* C$_{3}$H$_{5}$ClN$_{4}$O$_{4}$ (P2$_{1}$/c): r2SCAN+rVV10 m$_{e}$* 12.00 m_e
* CsPdCl3 (Ibam): r2SCAN+rVV10 m$_{e}$* 4.40 m_e
* LiBiMnF6 (P-31c): r2SCAN+U m$_{e}$* 0.95 m_e
* RbBeScO$_{3}$ (P2$_{1}$/m): r2SCAN m$_{e}$* 0.77 m_e
* MnZrO4 (P2/c): r2SCAN+U m$_{e}$* 2.00 m_e
* Ac$_{2}$H$_{2}$TeS (P-3m1): r2SCAN m$_{e}$* 0.37 m_e
* Tl2PuBrCl4 (R-3m): r2SCAN+rVV10 m$_{e}$* 25.00 m_e
* Ta$_{3}$SBr$_{6}$Cl (P3m1): r2SCAN+rVV10 m$_{e}$* 2.80 m_e
* β-Ag$_{3}$VO$_{4}$: r2SCAN m$_{e}$* 0.68 m_e
* CsTbCdTe$_{3}$ (Cmcm): r2SCAN+rVV10 m$_{e}$* 0.55 m_e
* SrSi$_{6}$N$_{8}$ (Imm2): r2SCAN m$_{e}$* 1.40 m_e
* CsI$_{2}$ (I4/mmm): r2SCAN+rVV10 m$_{e}$* 1.10 m_e
* Cs$_{2}$Na$_{2}$ZnAs$_{2}$ (R-3m): r2SCAN+rVV10 m$_{e}$* 0.27 m_e
* Lu$_{2}$Sn$_{2}$O$_{7}$ (Fd-3m): r2SCAN m$_{e}$* 0.34 m_e
* NaCa$_{2}$PuBr$_{8}$ (P2/m): r2SCAN+rVV10 m$_{e}$* 28.00 m_e
* S4Br2O15 (P1): r2SCAN+rVV10 m$_{e}$* 1.50 m_e
* Li$_{2}$AuPS$_{4}$ (I-4): r2SCAN m$_{e}$* 1.40 m_e
* SbPS (P1): r2SCAN+rVV10 m$_{e}$* 0.38 m_e
* Cu2WSe4 (P-42m): r2SCAN+rVV10 m$_{e}$* 0.94 m_e
* CaEu(CN$_{2}$)Cl$_{2}$ (Cm): r2SCAN m$_{e}$* 1.70 m_e
* SbAs$_{3}$Se$_{6}$ (P2$_{1}$/m): r2SCAN+rVV10 m$_{e}$* 0.28 m_e
* SrLa2Se4 (I-42d): r2SCAN+rVV10 m$_{e}$* 0.77 m_e
* K2ZrW3O12 (R-3m): r2SCAN m$_{e}$* 1.60 m_e
* K$_{3}$AlP$_{2}$ (P-1): r2SCAN+rVV10 m$_{e}$* 0.37 m_e